First-principles data

Compound  Symmetry  Theory  Result
Ba$_{3}$GdInS$_{6}$  R$\bar{3}$c  r²SCAN+rVV10  local magnetic moment on Gd 6.97 Bohr magnetons
CsK$_{2}$AgO  P4/mmm  r²SCAN+rVV10  ΔE(VB1–VB2) 0.34 eV
HfRe2  P63/mmc  DFT-r2SCAN  formation enthalpy -0.44 eV/atom
BaSnGeO5  C2/c  DFT-r2SCAN  number of electrons in occupied 5p states per Ba atom 5.9; Ba 5p-band center vs. VBM (occupied states) -9.73 eV; number of electrons in occupied 5s states per Sn atom 0.6; Sn 5s-band center vs. VBM (occupied states) -6.51 eV; number of electrons in occupied 5p states per Sn atom 0.9; Sn 5p-band center vs. VBM (occupied states) -3.78 eV
Ca$_{2}$Ge$_{2}$Bi  P4/mbm  r²SCAN+rVV10  Re ε$_{r}$ at 633 nm wavelength -1.1; imaginary part of the relative permittivity at 633 nm 26
BiFeOTe$_{2}$  P1  DFT-r2SCAN  mean Bader atomic volume of bismuth 22.4 Å³; mean Bader atomic volume of iron 12.8 Å³; mean Bader atomic volume of oxygen 13.3 Å³; mean Bader atomic volume of tellurium 33.8 Å³
Y2CoB10  Pbam  DFT-r2SCAN  cell volume per atom 9.7 Å^3/atom
Mg$_{2}$CrF$_{6}$  P4$_{2}$/mnm  r²SCAN+U  Curie point T$_{c}$ 1.3 K; mean-field transition temperature T$_{MF}$ 1.9 K; paramagnetic Curie–Weiss temperature 1.9 K; energy width of the spin-wave spectrum 0.42 meV; stiffness constant D in the magnon dispersion E = Dq² 0.78 meV Å²; exchange stiffness parameter 0.01 pJ/m
Sc2Te3  P-31c  r²SCAN+rVV10 shifted to the HSE06 gap  long-wavelength refractive index 3.32; electronic contribution to the dielectric constant 11.0; real refractive index (589 nm) 3.85; zero-frequency electronic birefringence Δn(0) 0.012; birefringence (λ = 589 nm) 1.324; E$_{onset}$ (direct absorption, α = 1/μm) 1.12 eV
Ba$_{2}$Ca$_{2}$BiPO  I4mm  r²SCAN+SOC  hole-band spin splitting 0.00 meV; linear-in-k valence-band spin-splitting parameter 0.19 eV Å; conduction-band spin splitting 0.00 meV; spin-splitting coefficient α$_{CB}$ 0.18 eV Å
NaClO$_{2}$·3H$_{2}$O  P$\bar{1}$  r²SCAN+rVV10  number of electrons in occupied 1s states per H atom 0.4; H 1s-band center vs. VBM (occupied states) -7.71 eV; number of electrons in occupied 3p states per Cl atom 3.6; Cl 3p-band center vs. VBM (occupied states) -5.63 eV; number of electrons in occupied 2p states per O atom 4.9; O 2p-band center vs. VBM (occupied states) -4.18 eV
Y$_{6}$Ru$_{5}$Zn  Immm  DFT-r2SCAN  number of electrons in occupied 4d states per Y atom 2.1; E$_{F}$-referenced center of mass of the occupied Y 4d partial DOS -1.81 eV; number of electrons in occupied 4d states per Ru atom 7.5; E$_{F}$-referenced center of mass of the occupied Ru 4d partial DOS -1.49 eV; number of electrons in occupied 3d states per Zn atom 9.9; E$_{F}$-referenced center of mass of the occupied Zn 3d partial DOS -7.29 eV
Ti$_{2}$NbC  C2/m  DFT-r2SCAN  bulk modulus K 158 GPa
CsCdAmTe$_{3}$  Cmcm  r²SCAN+rVV10  cell volume per atom 37.8 Å^3/atom
SrCa2GeN  P4/mmm  DFT-r2SCAN  mean Bader atomic volume of strontium 19.5 Å³; mean Bader atomic volume of calcium 15.1 Å³; mean Bader atomic volume of germanium 49.5 Å³; mean Bader atomic volume of nitrogen 20.0 Å³
YRuPd$_{2}$B  P4/mmm  DFT-r2SCAN  ε$_{2}$^inter(0.5 eV) 23; ε$_{2}$^inter(0.75 eV) 25; ε$_{2}$^inter(1 eV) 30; ε$_{2}$^inter(1.25 eV) 27; ε$_{2}$^inter(1.5 eV) 26; ε$_{2}$^inter(2 eV) 24
Nb$_{2}$Co$_{2}$Ir  P4/mbm  DFT-r2SCAN  net magnetic moment μ 0.00 μ_B/atom
Zr$_{2}$Co$_{3}$Pt$_{3}$  Pmmm  DFT-r2SCAN  mean Bader atomic volume of zirconium 11.7 Å³; mean Bader atomic volume of cobalt 12.3 Å³; mean Bader atomic volume of platinum 19.1 Å³
Rb3Mn2I2Br5  I4/mmm  DFT-HSE06  calculated E$_{g}$ (direct) 4.29 eV; calculated E$_{g}$^SOC 3.99 eV
Cs$_{2}$LiVS$_{4}$  Fddd  r²SCAN+rVV10  NN V–S separation 2.15 Å; NN Li–S separation 2.40 Å; NN Cs–S separation 3.52 Å
Sm$_{2}$(Se$_{2}$O$_{5}$)$_{2}$(SeO$_{3}$)  P2$_{1}$/c  r²SCAN+rVV10  average partial charge on samarium by Bader partitioning 2.32 e; average partial charge on selenium by Bader partitioning 2.09 e; average partial charge on oxygen by Bader partitioning -1.16 e
Ba$_{2}$Ti$_{2}$O$_{5}$  Pmmm  r²SCAN+U  average partial charge on barium by Bader partitioning 1.50 e; average partial charge on titanium by Bader partitioning 1.89 e; average partial charge on oxygen by Bader partitioning -1.36 e
NbMnCoGa  I$\bar{4}$m2  DFT-r2SCAN  shear modulus G 74.7 GPa; modulus of elasticity in tension 191 GPa; ν 0.28; ρ$_{calc}$ 8.42 g/cm³; K 147 GPa; Ranganathan–Ostoja-Starzewski anisotropy index 1.0
Pr$_{2}$CoPtO$_{6}$  P2$_{1}$/c  r²SCAN+U  elastic constant C$_{11}$ 233 GPa; elastic constant C$_{12}$ 155 GPa; elastic constant C$_{13}$ 137 GPa; elastic constant C$_{22}$ 214 GPa; elastic constant C$_{23}$ 147 GPa; elastic constant C$_{33}$ 259 GPa
La$_{2}$Ni$_{5}$Cu$_{5}$  Pmmm  DFT-r2SCAN  bare Drude plasma energy 3.72 eV; unscreened plasma energy (minimum over polarisation directions) 3.43 eV; lowest plasmon energy 11.07 eV; localised surface plasmon Q factor (−ε$_{1}$/ε$_{2}$) for 633 nm light 0.39; solar absorptance of an opaque sample 35 %; daylight transmission at 10 nm thickness 23 %
Zr3Zn3O  Fd-3m  DFT-r2SCAN  cell volume per atom 15.7 Å^3/atom
Ba$_{2}$SrGa$_{2}$As$_{4}$  C2/m  r²SCAN+rVV10  effective hole mass along a direction tilted 8° from the normal to the a–b plane 0.31 m_0; m$_{h}$* (∥ b) 0.95 m_0; effective mass of holes at 8° to the a-axis 0.99 m_0
Sr5Au2N2  C2/m  DFT-HSE06  calculated E$_{g}$^SOC 0.00 eV
TiNb3Ga2  Cmmm  DFT-r2SCAN  Re ε$_{r}$ at 633 nm wavelength 0.60; imaginary part of the relative permittivity at 633 nm 22
NaYSiS$_{4}$  P2$_{1}$  r²SCAN shifted to the HSE06 gap  refractive index along c* at a wavelength of 589 nm 2.22; n (E ∥ b, λ = 589 nm) 2.26; refractive index for 589 nm light polarised parallel to the a-axis 2.32
PbCeTeO$_{6}$  P$\bar{3}$1c  r²SCAN+SOC  hole-band spin splitting 0.00 meV; linear-in-k valence-band spin-splitting parameter 0.00 eV Å; conduction-band spin splitting 0.00 meV; spin-splitting coefficient α$_{CB}$ 0.00 eV Å
Pt$_{2}$Ga$_{2}$O$_{7}$  Fd$\bar{3}$m  DFT-r2SCAN  number of electrons in occupied 2p states per O atom 4.8; O 2p-band center vs. VBM (occupied states) -3.45 eV